According to HSE06, Li on Ga's site next to interstitial Li in beta-Ga2O3 in C2/m (remark: the host may rearrange around Li_Ga–Li_i(+2)) has a binding energy Eb for Fermi level at the host's own trapped hole's level (positive means attraction) of 0.42 eV.

At the r²SCAN level, a (10-11)-oriented Ca2MgO3 surface in P-3m1 (outermost layer a half layer of O, subsurface Ca, O and Mg) shows a surface energy of 1.3 J/m².

According to HSE06, a (101)-oriented stannite copper cadmium germanium selenide surface (outermost layer a half layer of Cd, subsurface Se, from the bulk band edges) has an ionization potential of 5.4 eV.

According to r²SCAN, a (10-11)-oriented Y8SiSe4S3 surface in R-3m (outermost layer a half layer of Y, subsurface Se2S2 and, on the other side, outermost layer a half layer of Y, subsurface 2 Y and SiSe2S) has a mean surface excess energy per unit area of 1.23 J/m² and an average isotropic surface stress (positive = tensile) of 0.2 N/m.